When the complex formed by a scandium-on-gallium substitution and a gallium vacancy defect in GaN (charge -1, spin 1, about Cs symmetry, nucleus: Ga with 4 N at 1.85 to 1.98 Å, 3.31 Å from the atom with the most spin, mean of 2 alike) is calculated with PBEsol on HSE06 geometries, the ⁶⁹Ga quadrupole coupling constant is -22.7 MHz and the integrated spin magnetization in the atom's Voronoi volume is 0.000 electrons.